Simulation summary

Crystal; Space group; System; Functional; Remark; Result
wurtzite GaN containing 8.33 at.% yttrium relative to total cations; -; Ga₄₄Y₄N₄₈ SQS (one configuration), (0001) film strained biaxially by +3%, homogeneous +P to -P or reverse switching through the layered hexagonal structure; HSE06 on r²SCAN+rVV10 geometries; not checked against measurements; switching barrier E_b 381.6 meV per formula unit
ferroelectric o-phase (Pca21) ZrO₂ (001) layer between two grounded Ru (0001) contacts; -; 8 cation planes thick, hcp Ru strained to fit the film, abrupt single-domain model, polarization counted from cubic fluorite, planes counted from the interface that the polarization points away from; r²SCAN+rVV10; "not checked against measurements; the electrode is strained by up to 5.5%"; "LDOS at E_F (cation plane 1) 0.055 per eV per cation; LDOS at E_F (cation plane 2) 0.0031 per eV per cation; LDOS at E_F (cation plane 3) 0.00018 per eV per cation; LDOS at E_F (cation plane 4) 1.6e-05 per eV per cation; LDOS at E_F (cation plane 5) 4.5e-05 per eV per cation; LDOS at E_F (cation plane 6) 0.00053 per eV per cation"
tantalum bromide Ta₃Br₇; Cmce; -; rev-vdW-DF2; not checked against measurements; Δ_fH at T = 298 K, harmonic, referenced to Ta(s) + Br₂(g) at p(Br₂) = 1 bar -1.088 eV/atom
fcc Cu(111) / 4 atomic planes of fcc Rh(111) / fcc Cu(111) junction; -; stacked bottom to top, max. strain 3.9%, parallel close-packed directions, aligned electrodes; r2SCAN meta-GGA; an idealized interface; "Bader charge transfer per unit area, bottom Cu (positive when this Cu donates electrons) 1.4 e/nm²; electrons lost per unit area by the Rh (Bader analysis, negative if gained) -2.9 e/nm²; net Bader charge per unit area of the upper Cu 1.4 e/nm²"
gas-phase bond fission of HCS yielding CS + H; -; -; PBE0-D3(BJ)//ωB97X-D3(BJ); not checked against measurements; BDE at 0 K 2.38 eV
(001)-oriented TiO₂/ZrO₂ superlattice in the rutile structure; -; 3 and 1 cation planes in turn, stress-free, space group Imma, the ideal rutile cell's axes a ≤ b; DFT-LDA; the same calculation in PBEsol on the r2SCAN+rVV10 structure missed its lab check; "aa component of the electronic dielectric tensor 6.43; ion-clamped dielectric constant along b 6.43; high-frequency dielectric constant along c 7.53"
amorphous ternary oxide containing indium and gallium in a mole ratio of 1 to 1; -; "O atom (bonded to 2 In; 3.77 Å from the defect) at an O vacancy holding one H (charge -1; as H on metal; the missing O was bonded to 3 In; nearest metals In at 1.6 Å, In at 2.1 Å, Ga at 3.1 Å, In at 3.5 Å and In at 3.6 Å)"; r2SCAN meta-GGA; "not checked against measurements; a learned potential made the glass; it may ionize in a larger cell; metals trap two of the electrons, and in HSE06 such forms are almost never as stable as charge +1; without the cell's charged background, about 0.2 eV higher per unit of positive charge; with the core hole its sign may differ"; "initial-state O 1s core-level shift (CLS) from the mean O binding energy in the defect-free film -1.01 eV; initial-state ΔBE(O 1s) vs. the same atom without the defect 0.09 eV"
Al/Ir-terminated IrAl(110) with adsorbed Al(CH₂CHCH₂)I₂; -; -; detailed balance with unit sticking on RPBE//rev-vdW-DF2; the same calculation in rev-vdW-DF2 missed its lab check on binding energies; "log₁₀ of the desorption rate coefficient in s⁻¹ at 200 °C -0.4; log₁₀ of the desorption rate coefficient in s⁻¹ at 300 °C 3.1; log₁₀ of the desorption rate coefficient in s⁻¹ at 400 °C 5.5"
dititanium nitride (Ti₂N); P4₂/mnm; Mn diffusion via vacancies, substitutional on the Ti site, paired with V_Ti; r2SCAN meta-GGA; -; "magnetic moment of Mn in the lowest-energy state 3.02 Bohr magnetons; defect relaxation volume in the ground state -4.8 Å3; shortest Mn–N interatomic distance in the most stable configuration 2.02 Å"
brookite TiO2 with 2 Al for Ti and 2 Ta for Ti in 8 formula units; -; fully optimized lattice, most stable atomic arrangement found; DFT-LDA; "the same calculation in r2SCAN+rVV10 missed its lab check; these methods wrongly put other TiO2 phases below rutile; the brookite cell's phonons weren't tested"; total energy referenced to the rutile polymorph -32.7 meV per formula unit
amorphous ternary oxide containing indium and gallium in a mole ratio of 3 to 1; -; "O atom (of a hydroxyl; neighbours Ga at 1.91 Å (which has 5 O), Ga at 1.95 Å (5 O); H at 0.978 Å; 0.98 Å from the defect) at interstitial H (charge +1; as a hydroxyl; nearest metals Ga at 2.4 Å, In at 2.5 Å, Ga at 2.5 Å, In at 2.6 Å and In at 3.3 Å)"; r2SCAN meta-GGA; "not checked against measurements; a learned potential made the glass; without the cell's charged background, about 0.2 eV higher per unit of positive charge; with the core hole its sign may differ"; "initial-state O 1s core-level shift (CLS) from the mean O binding energy in the defect-free film 0.61 eV; initial-state ΔBE(O 1s) vs. the same atom without the defect 1.26 eV"
bare W(110) slab; -; reacted GeH4 (split into GeH (on W) and 3 × H (on W)), surface coverage 0.88 nm⁻²; r²SCAN on r²SCAN+rVV10 geometries; other products may be lower; work function with the adsorbate present 4.77 eV
CF₄ adsorbed on the clean GaN(10-10) surface; -; molecularly adsorbed at 1.01 per nm²; RPBE-D3//r²SCAN+rVV10; not checked against measurements; adsorption energy (negative if bound) -0.15 eV
non-crystalline Ta₂O₅ with 4.7 surface OH groups per square nanometer; -; "reaction [C6H6N]* + MoCl5 → Cl* + [C6H6N]MoCl4 at a full inhibitor layer of aniline (bound by aniline + OH* → C6H6N* + H2O; 3.9 per nm²), less one molecule per cell,, 1.27 nm² supercell"; optB88-vdW//r²SCAN+rVV10; "not checked against measurements; an unconfirmed saddle; one patch of a glass that a learned potential made; the adsorbed precursor is ionized, so this holds only at about one per cell; the slab has a lower form"; transition-state energy relative to the adsorbed state 0.64 eV
gas-phase reaction AlH(N(CH3)2)2 → AlH2(N(CH3)2) + CH3NCH2; -; -; ωB97M(2)//PBE0-D3(BJ); the same calculation in ωB97M-V missed its lab check on main-group barriers; Eyring activation enthalpy at 298 K (single step) 183.1 kJ mol⁻¹
clean α-Al₂O₃(0001) surface; -; reaction AlCl3* + pyridine(g) → AlCl3(py)* (py = pyridine) at a top Al atom (originally bonded to 3 O), 1.37 nm² surface cell; r²SCAN+rVV10; "not checked against measurements; a state may be metastable"; ligand uptake energy (negative = exothermic) 1.40 eV
amorphous In-Zn oxide (In:Zn = 1:3); -; "O atom (bonded to 1 In and 3 Zn; 2.72 Å from the defect) at an O vacancy holding one H (charge +1; as H on metal; the missing O was bonded to 2 In and 2 Zn; nearest metals In at 2.1 Å, Zn at 2.2 Å, In at 2.5 Å, Zn at 2.7 Å and Zn at 2.7 Å)"; LAK on r²SCAN geometries; "such values missed their lab check; a learned potential made the glass"; ¹⁷O NMR quadrupolar coupling parameter C_Q 2.89 MHz
bare Ru(0001); -; "reaction HfCl4 → HfCl3* + Cl* at a full inhibitor layer of pyridine (bound by pyridine → pyridine*; 2.5 per nm²), less one molecule per cell,, 1.57 nm² cell, gas at 10 Pa"; transition-state theory on optB88-vdW//r²SCAN+rVV10; "not checked against measurements; an unconfirmed saddle; the inhibitors move aside, over an unknown barrier; the product can fall back, so it assumes a further step that takes 1 s; with estimated vibrations"; "log₁₀ of the net reaction rate per surface site (s⁻¹) at 150 °C, side reactions ignored 0.2; log₁₀ of the net reaction rate per surface site (s⁻¹) at 250 °C, side reactions ignored 0.3; log₁₀ of the net reaction rate per surface site (s⁻¹) at 350 °C, side reactions ignored 0.3"
Ga-substituted polar orthorhombic Hf₀.₅Zr₀.₅O₂ with Ga on 6.25% of cation sites and 1.56% of the O sites vacant to compensate it; -; (111)-oriented film at +1% epitaxial strain, biaxial, one Hf₁₅Zr₁₅Ga₂O₆₃ special quasirandom structure, uniform switching through the Pbcm phase, oxygen ions passing through the cation planes; HSE06 on r²SCAN+rVV10 geometries; -; theoretical bandgap (at the transition state) 4.91 eV
formation of surface-bound cyclopentadiene and H* from cyclo[CH₂CH₂CHCHCH]* on HfN(100) terminated by both hafnium and nitrogen; -; -; RPBE//rev-vdW-DF2; "not checked against measurements; the program warned about an electronic state"; reaction energy relative to isolated adsorbed species, without coadsorbate interactions -0.01 eV
HCl-induced Ge-Ge bond breaking in GeH₂(GeH₃)-GeH₃ (a germanium cluster model) in water; -; 3 more waters included explicitly, 1 mol dm⁻³ etchant with its components already associated, proceeds directly with no adduct; PBE0-D3(BJ)/SMD//B3LYP-D4; "this method missed its lab check; ωB97M-V's barriers for Ge and SiGe are far above those from measured etch rates"; "Gibbs energy of activation at 25 °C taken as the largest increase from the reactants or any preceding minimum 143.9 kJ mol⁻¹; lg(k/s⁻¹) per bond from Eyring theory at 25 °C and c(preassociated etchant) = 1 mol/L -12.4"
Mo(110) with a terrace F coverage of 0.9 nm⁻²; -; etch step *MoF2 + *F → MoF3(g) (the Mo is an adatom, and takes F from the terrace), 1.12 nm² surface cell; RPBE//r²SCAN+rVV10; "not checked against measurements; the open-shell product is less sure"; overall activation barrier including product desorption (maximum energy increase from any state to a subsequent one) 3.27 eV
pair of neutral Mn and I atoms in vacuum; -; lowest electronic state found, relative to the separated-atom limit; scalar-relativistic MP2; not checked against measurements; "pair potential V(r) at r = 0.5 Å 2071.6 eV; pair potential V(r) at r = 0.6 Å 1117.5 eV; pair potential V(r) at r = 0.7 Å 655.4 eV; pair potential V(r) at r = 0.8 Å 409.6 eV; pair potential V(r) at r = 0.9 Å 265.2 eV; pair potential V(r) at r = 1 Å 173.0 eV"
bare Co(0001); -; ordered monolayer of the carboxylic acid C12H24O2 (R-COOH → RCOO* + ½ H2, R = undecyl); BEEF-vdW on rev-vdW-DF2 geometries; "not checked against measurements; a small difference, which magnifies errors"; "differential reaction energy per molecule from 3.81 to 4.76 molecules/nm² (negative = favorable) -1.7 eV; differential reaction energy per molecule from 4.76 to 5.44 molecules/nm² (negative = favorable) -0.1 eV"